Computed values

Within a mean-field microkinetic model on r²SCAN+rVV10//rev-vdW-DF2 (worse than guessing on published processes), three-step thermal Mo ALD on Mo(321) (molybdocene dihydride, then O3, then H2) (doses: 10 Pa for 2 s then 100 Pa for 10 s then 100 Pa for 10 s, with 5 s purges) (remark: this model missed its lab check; every site acts as a step edge in the model; the precursor already loosens a ligand as it lands; the model has no sink for the precursor's carbon, so any that stays limits growth; saturation is unsure, as dense layers rebuild the surface) is found to have a minimum temperature of the ALD window, scanned from 50 to 400 °C of 350 °C. thermal ALD of Ru on Ru(0001) from RuO4, then NH3, then H2 (doses: 10 Pa for 2 s then 100 Pa for 10 s then 100 Pa for 10 s, with 5 s purges) was studied in a mean-field microkinetic model on optB88-vdW//rev-vdW-DF2 (worse than guessing on published processes) (remark: this model missed its lab check), where its minimum temperature of the ALD window, scanned from 50 to 400 °C equals 175 °C and its high-temperature end of the ALD window for a scan from 50 to 400 °C equals 400 °C. Within a mean-field microkinetic model on r²SCAN+rVV10//rev-vdW-DF2 (worse than guessing on published processes), thermal ALD of Ir on Ir(111) from IrCl(CO)3, then HCOOH (doses: 10 Pa for 2 s then 100 Pa for 10 s, with 5 s purges) (remark: this model missed its lab check; the model has no sink for the precursor's carbon, so any that stays limits growth) is found to have a minimum temperature of the ALD window, scanned from 50 to 400 °C of 200 °C. thermal ALD of RhSi on Si-terminated MnP-type RhSi(011) (axes b < a < c) from [RhCl(CO)2]2, then SiH3Cl (doses: 10 Pa for 2 s then 100 Pa for 10 s, with 5 s purges) was studied in a mean-field microkinetic model on RPBE//rev-vdW-DF2 (worse than guessing on published processes) (remark: this model missed its lab check; growth from the precursor alone may be false; the model has no sink for the precursor's carbon, so any that stays limits growth; some by-products' volatility is assumed; saturation is unsure, as dense layers rebuild the surface; a dose's limit may be the assumed depth at some temperatures), where its minimum temperature of the ALD window, scanned from 50 to 400 °C equals 175 °C. Within a mean-field microkinetic model on rev-vdW-DF2 (worse than guessing on published processes), two-step thermal ALD of Rh on the Rh(111) substrate (A: Rh(Me-amd)(CO)2, B: O3) (doses: 10 Pa for 2 s then 100 Pa for 10 s, with 5 s purges, Me-amd: N,N'-dimethylacetamidinate) (remark: this model missed its lab check; the model has no sink for the precursor's carbon, so any that stays limits growth; rests on which adsorbates are assumed to crowd each other; the precursor may go on decomposing, so the real window may end far lower; the film may be impure) is found to have a minimum temperature of the ALD window, scanned from 50 to 400 °C of 300 °C. thermal ALD of TaN on N-terminated ε-TaN(10-11) from TaF5, then N2H4 (doses: 10 Pa for 2 s then 100 Pa for 10 s, with 5 s purges) was studied in a mean-field microkinetic model on rev-vdW-DF2 (worse than guessing on published processes) (remark: this model missed its lab check; the model lacks some of a nitride's states, so a lack of growth may be false; by-products leave only because the model's crowding weakens their binding; a dose's limit may be the assumed depth at some temperatures), where its minimum temperature of the ALD window, scanned from 50 to 400 °C equals 375 °C and its high-temperature end of the ALD window for a scan from 50 to 400 °C equals 400 °C. thermal ALD of TaSi2 on Si-terminated TaSi2(10-12) from TaBr5, then Si2H6 (doses: 10 Pa for 2 s then 100 Pa for 10 s, with 5 s purges) was studied in a mean-field microkinetic model on optB88-vdW//rev-vdW-DF2 (worse than guessing on published processes) (remark: this model missed its lab check; some by-products' volatility is assumed; saturation is unsure, as dense layers rebuild the surface; a dose's limit may be the assumed depth at some temperatures; near this end, the outcome rests on a by-product's vapour pressure, which is very unsure), where its minimum temperature of the ALD window, scanned from 50 to 400 °C equals 225 °C. Within a mean-field microkinetic model on r²SCAN+rVV10//rev-vdW-DF2 (worse than guessing on published processes), thermal ALD of MoSi2 on Si-terminated tetragonal MoSi2(112) from MoF6, then SiH4, then H2 (doses: 10 Pa for 2 s then 100 Pa for 10 s then 100 Pa for 10 s, with 5 s purges) (remark: this model missed its lab check; some by-products' volatility is assumed; saturation is unsure, as dense layers rebuild the surface; a dose's limit may be the assumed depth at some temperatures) is found to have a minimum temperature of the ALD window, scanned from 50 to 400 °C of 325 °C and a high-temperature end of the ALD window for a scan from 50 to 400 °C of 400 °C. NbSi2 thermal ALD with alternating NbBr5 and SiH3Cl pulses, NbBr5 first, on Si-terminated NbSi2(10-12) (doses: 10 Pa for 2 s then 100 Pa for 10 s, with 5 s purges) was studied in a mean-field microkinetic model on optB88-vdW//rev-vdW-DF2 (worse than guessing on published processes) (remark: this model missed its lab check; some by-products' volatility is assumed; saturation is unsure, as dense layers rebuild the surface; near this end, the outcome rests on a by-product's vapour pressure, which is very unsure), where its minimum temperature of the ALD window, scanned from 50 to 400 °C equals 100 °C and its high-temperature end of the ALD window for a scan from 50 to 400 °C equals 125 °C. thermal ALD of Ni2Si on Ni-terminated δ-Ni2Si(100) (axes b < a < c) from Ni(tmeda)Cl2, then SiCl4, then H2 (doses: 10 Pa for 2 s then 100 Pa for 10 s then 100 Pa for 10 s, with 5 s purges, tmeda: tetramethylethylenediamine) was studied in a mean-field microkinetic model on r²SCAN+rVV10//rev-vdW-DF2 (worse than guessing on published processes) (remark: this model missed its lab check; growth from the precursor alone may be false; the model has no sink for the precursor's carbon, so any that stays limits growth; the precursor may be bound too weakly, as this method favours another spin; a dose's limit may be the assumed depth at some temperatures), where its minimum temperature of the ALD window, scanned from 50 to 400 °C equals 75 °C. thermal ALD of WSi2 on Si-terminated tetragonal WSi2(112) from WF6, then SiH4 (doses: 10 Pa for 2 s then 100 Pa for 10 s, with 5 s purges) was studied in a mean-field microkinetic model on rev-vdW-DF2 (worse than guessing on published processes) (remark: this model missed its lab check; some by-products' volatility is assumed; saturation is unsure, as dense layers rebuild the surface; rests on which adsorbates are assumed to crowd each other; a dose's limit may be the assumed depth at some temperatures), where its minimum temperature of the ALD window, scanned from 50 to 400 °C equals 325 °C and its high-temperature end of the ALD window for a scan from 50 to 400 °C equals 400 °C. Within a mean-field microkinetic model on optB88-vdW//rev-vdW-DF2 (worse than guessing on published processes), Ni(tmeda)Cl2/SiH3N(CH3)2 thermal ALD of NiSi2 on Si-terminated NiSi2(111) (doses: 10 Pa for 2 s then 100 Pa for 10 s, with 5 s purges, tmeda: tetramethylethylenediamine) (remark: this model missed its lab check; growth from the precursor alone may be false; the model has no sink for the precursor's carbon, so any that stays limits growth; some by-products' volatility is assumed; saturation is unsure, as dense layers rebuild the surface; a dose's limit may be the assumed depth at some temperatures) is found to have a minimum temperature of the ALD window, scanned from 50 to 400 °C of 175 °C. ABC-type thermal RhAl ALD on Al/Rh-terminated RhAl(110) (A = Rh(CH2CHCH2)(CO)2, B = Al(N(CH3)2)3, C = H2) (doses: 10 Pa for 2 s then 100 Pa for 10 s then 100 Pa for 10 s, with 5 s purges) was studied in a mean-field microkinetic model on r²SCAN+rVV10//rev-vdW-DF2 (worse than guessing on published processes) (remark: this model missed its lab check; the model has no sink for the precursor's carbon, so any that stays limits growth), where its minimum temperature of the ALD window, scanned from 50 to 400 °C equals 400 °C. Within a mean-field microkinetic model on r²SCAN+rVV10//rev-vdW-DF2 (worse than guessing on published processes), ABC-type thermal ALD of IrSi (A = IrF6, B = SiH4, C = H2) on Si-terminated IrSi(011) (cell axes b < a < c) (doses: 10 Pa for 2 s then 100 Pa for 10 s then 100 Pa for 10 s, with 5 s purges) (remark: this model missed its lab check; saturation is unsure, as dense layers rebuild the surface; a dose's limit may be the assumed depth at some temperatures) is found to have a minimum temperature of the ALD window, scanned from 50 to 400 °C of 125 °C and a high-temperature end of the ALD window for a scan from 50 to 400 °C of 125 °C. the TiCl4/SiH4 thermal ALD process for TiSi2 on Si-terminated C49 TiSi2(021) (a < c < b setting) (doses: 10 Pa for 2 s then 100 Pa for 10 s, with 5 s purges) was studied in a mean-field microkinetic model on rev-vdW-DF2 (worse than guessing on published processes) (remark: this model missed its lab check; some by-products' volatility is assumed), where its minimum temperature of the ALD window, scanned from 50 to 400 °C equals 275 °C and its high-temperature end of the ALD window for a scan from 50 to 400 °C equals 400 °C.